Computed values

| Compound | System | Theory | Remark | Result |
|---|---|---|---|---|
| Ge–Si bond oxidation in Ge(SiH3)(OH)2-SiH3 (SiGe model cluster) by aqueous HO2⁻ | 1 further explicit water, etchant at 1 mol/L, an alternative to the lowest path found, multistep oxidation | LC-ωPBE-D3(BJ)/SMD//B3LYP-D4 | this method missed its lab check; rough, as a constrained structure stands in for a saddle; with so few waters the separated reactants lie too high, so the etchant seems too reactive; ωB97M-V's barriers for Ge and SiGe are far above those from measured etch rates | Gibbs energy barrier at 25 °C (largest rise from the reactants or any minimum reached first) 49.9 kJ/mol |
| amorphous InGaO_x (In/Ga = 1/2) | Ga atom (neighbours O at 1.88, 1.90, 1.94 and 2.13 Å; nearest metal In at 3.00 Å; 1.93 Å from the defect) at an O vacancy (charge +1; the missing O was bonded to 1 In and 2 Ga; nearest metals Ga at 1.5 Å, Ga at 1.9 Å, In at 2.4 Å, Ga at 3.5 Å and Ga at 3.5 Å) | r2SCAN meta-GGA | a learned potential made the glass; this form is never the stable one in HSE06 | net s spin on the atom (in its PAW sphere) 0.027 electrons; net p spin on the atom (in its PAW sphere) 0.042 electrons; net d spin on the atom (in its PAW sphere) 0.012 electrons |
| amorphous InZnO_x (In/Zn = 1/3) | Zn atom (with a share of the trapped electrons; neighbours O at 2.00, 2.01 and 2.28 Å; nearest metal Zn at 2.59 Å; 1.69 Å from the defect) at an O vacancy (charge 0; the missing O was bonded to 1 In and 3 Zn; nearest metals Zn at 1.7 Å, Zn at 1.9 Å, In at 2.2 Å, Zn at 2.4 Å and Zn at 3.1 Å) | r2SCAN meta-GGA | a learned potential made the glass; it may ionize in a larger cell | gain of s electrons in the atom's sphere (relative to the same atom without the defect) 0.09 |
| nitrogen vacancy near the interface of silicon (001) with Si4O5N2 | 3.0 Å into the amorphous Si4O5N2 from interface 2, site bonded to 3 Si, EF at the VBM of Si, vs. N2 molecules | HSE06 hybrid DFT | one site in one model; probably a metastable form; not checked against measurements | formation energy (charge 0) 4.58 eV |